First-principles data

r2SCAN meta-GGA gives amorphous HfO<sub>2</sub>/Al<sub>2</sub>O<sub>3</sub>-doped Ta<sub>2</sub>O<sub>5</sub> (13.1 mol% HfO<sub>2</sub> and 9.3 mol% Al<sub>2</sub>O<sub>3</sub>) (remark: a learned potential made the glass) a dielectric constant κ (static) of 18.1.

r2SCAN meta-GGA predicts that a-Ge<sub>36</sub>S<sub>33</sub>Se<sub>31</sub> (remark: a learned potential made the glass) has a dielectric constant κ (static) of 8.83.

r2SCAN meta-GGA predicts that a-Ge<sub>46</sub>Se<sub>31</sub>Ga<sub>12</sub>Sb<sub>11</sub> (remark: a learned potential made the glass) has a dielectric constant κ (static) of 21.4.

r2SCAN meta-GGA predicts that amorphous Ti78Nb13Ta9 oxide (remark: a learned potential made the glass) has a dielectric constant κ (static) of 31.3.

r2SCAN meta-GGA predicts that a-Te<sub>53</sub>Sb<sub>42</sub>Ge<sub>5</sub> (remark: a learned potential made the glass) has a dielectric constant κ (static) of 36.2.

r2SCAN meta-GGA predicts that amorphous Zn61Ga32Ge7 oxide (remark: a learned potential made the glass) has a dielectric constant κ (static) of 11.1.

r2SCAN meta-GGA predicts that a-ZnO-In<sub>2</sub>O<sub>3</sub>-WO<sub>3</sub> (molar ratio 61:22:17.1) (remark: a learned potential made the glass) has a dielectric constant κ (static) of 14.5.

r2SCAN meta-GGA gives a-HfO<sub>2</sub>-Ta<sub>2</sub>O<sub>5</sub> (molar ratio 84.4:15.6) (remark: a learned potential made the glass) a dielectric constant κ (static) of 20.1.

r2SCAN meta-GGA gives a-Hf<sub>0.64</sub>Sc<sub>0.28</sub>Zr<sub>0.08</sub>O<sub>1.31</sub>N<sub>0.37</sub> (remark: a learned potential made the glass) a dielectric constant κ (static) of 22.7.

r2SCAN meta-GGA gives Si-B-O-N glass (cation ratio Si:B = 95:5, N/(N+O) = 0.62) (remark: a learned potential made the glass) a dielectric constant κ (static) of 6.71.

r2SCAN meta-GGA gives a-Se<sub>40</sub>Te<sub>31</sub>As<sub>29</sub> (remark: a learned potential made the glass) a dielectric constant κ (static) of 16.0.

r2SCAN meta-GGA predicts that a-Zr<sub>0.79</sub>Hf<sub>0.21</sub>O<sub>2</sub> (remark: a learned potential made the glass) has a dielectric constant κ (static) of 23.1.

r2SCAN meta-GGA predicts that amorphous Si54Zn34P12 oxide (remark: a learned potential made the glass) has a dielectric constant κ (static) of 5.42.

r2SCAN meta-GGA predicts that a-Y<sub>0.82</sub>Zr<sub>0.11</sub>Mg<sub>0.07</sub>O<sub>0.96</sub>N<sub>0.37</sub> (remark: a learned potential made the glass) has a dielectric constant κ (static) of 22.4.

r2SCAN meta-GGA gives a-Ta<sub>2</sub>O<sub>5</sub>-PbO (molar ratio 42.9:57.1) (remark: a learned potential made the glass) a dielectric constant κ (static) of 20.5.

r2SCAN meta-GGA gives a-Al<sub>2</sub>O<sub>3</sub>-SiO<sub>2</sub>-P<sub>2</sub>O<sub>5</sub>-TiO<sub>2</sub> (molar ratio 28.6:35.7:14.3:21.4) (remark: a learned potential made the glass) a dielectric constant κ (static) of 5.89.

r2SCAN meta-GGA predicts that a-B<sub>27</sub>C<sub>52</sub>Si<sub>21</sub> (mass density 2.628 g cm⁻³) (remark: a learned potential made the glass) has a dielectric constant κ (static) of 13.3.

r2SCAN meta-GGA predicts that a-Hf<sub>0.68</sub>Ba<sub>0.32</sub>O<sub>0.74</sub>N<sub>0.63</sub> (remark: a learned potential made the glass) has a dielectric constant κ (static) of 19.4.

r2SCAN meta-GGA gives a-Ta<sub>2</sub>O<sub>5</sub>-Nb<sub>2</sub>O<sub>5</sub>-HfO<sub>2</sub> (molar ratio 42:26.1:31.9) (remark: a learned potential made the glass) a dielectric constant κ (static) of 19.3.

r2SCAN meta-GGA gives amorphous In40Sn26Mg24Ga10 oxide (remark: a learned potential made the glass) a dielectric constant κ (static) of 13.9.

r2SCAN meta-GGA predicts that a-B<sub>2</sub>O<sub>3</sub>-Al<sub>2</sub>O<sub>3</sub> (45 mol% Al<sub>2</sub>O<sub>3</sub>, balance B<sub>2</sub>O<sub>3</sub>) (remark: a learned potential made the glass) has a dielectric constant κ (static) of 5.60.

r2SCAN meta-GGA predicts that a-Al<sub>2</sub>O<sub>3</sub>-SiO<sub>2</sub>-HfO<sub>2</sub> (molar ratio 55:37.2:7.8) (remark: a learned potential made the glass) has a dielectric constant κ (static) of 7.30.

r2SCAN meta-GGA gives amorphous Zn65Ga20Ge15 oxide (remark: a learned potential made the glass) a dielectric constant κ (static) of 11.4.

r2SCAN meta-GGA predicts that a-Al<sub>2</sub>O<sub>3</sub>-HfO<sub>2</sub>-SiO<sub>2</sub> (molar ratio 29.9:41.6:28.6) (remark: a learned potential made the glass) has a dielectric constant κ (static) of 10.1.